| formula | case | method | remark | IR intensity per cell with the field normal to the surface [km/mol] |
|---|---|---|---|---|
| α-cristobalite SiO2(101) with 4.9 single silanols per nm² | band of the rock of CH3 bonded to C (the highest in wavenumber of 5 such; 3 modes per cell) at the reacting site after the step O-H* + Hf(OiPr)4 → O-Hf(OiPr)3* + iPrOH, 1.6 nm² cell | PBEsol | not checked against measurements; another conformer than in r2SCAN+rVV10; the product may have lower forms | 2.6 |
| H/Si(110) (H-capped everywhere but the reacting site) | band of the bend of H bonded to two Si (one mode per cell) at the reacting site after the step SiH2Cl* → SiH* + HCl(g) (at two bonded surface atoms (Si-SiH2Cl and Si-H)), A_cell = 1.3 nm² | rev-vdW-DF2 | not checked against measurements; the product may have lower forms | 1.5 |
| β-Si3N4(10-10) with 4.5 NH2 and 4.5 NH per nm² | band of the antisymmetric C-H stretch of CH3 bonded to N (the 3rd highest in wavenumber of 3 such; one mode per cell) at the reacting site after the step N-H* + Hf(NMe2)4 → N-Hf(NMe2)3* + HNMe2, 1.3 nm² cell | rev-vdW-DF2 | not checked against measurements; the product may have lower forms | 17 |